formula; symmetry; functional; theoretical Eg [eV]
UIn2PbCl8; P2/m; HSE06; 2.34
Bi6RhNi; C2/m; r²SCAN+rVV10; 0.00